DFT results

formula	symmetry	lab value	theory	result
NaCrPO4	I-4	-	r2SCAN+U+rVV10	calculated smallest direct band-gap energy E_g,dir 2.47 eV
Mn2ReO6	P-31m	-	r2SCAN meta-GGA	formation energy per atom -1.9 eV atom⁻¹
TlVF6	R-3m	-	r2SCAN meta-GGA	magnetization M 0.0 μB per atom
sodium pyrosilicate	P1	Na6Si2O7 (phase not stated): formation enthalpy -3632 kJ/mol (298 K)	a learned potential, on a structure that the potential relaxed and DFT didn't	V_MLIP (MLIP-relaxed geometry, not DFT-relaxed) 12.61 A^3/atom; MLIP formation energy (MLIP-relaxed structure, no DFT relaxation) -2.465 eV atom⁻¹; MLIP energy above competing phases (MLIP-relaxed structure, no DFT relaxation) 34 meV/atom
KYGeS4	P21	-	r2SCAN+rVV10	crystal density 3.14 g/cm3; decomposition energy ΔE_d (compound minus competing phases) -22 meV/atom; E_coh per atom 4.56 eV atom⁻¹
BaAu2F8	I422	-	r2SCAN meta-GGA	crystal density 5.61 g/cm3; decomposition energy ΔE_d (compound minus competing phases) 23 meV/atom; E_coh per atom 3.53 eV atom⁻¹
CePt2Be4	P42/mnm	-	DFT (PBE)	average volume per atom 14 A^3/atom
Ac2O2Se	Pnma	-	DFT (PBE)	formation energy per atom -3.0 eV atom⁻¹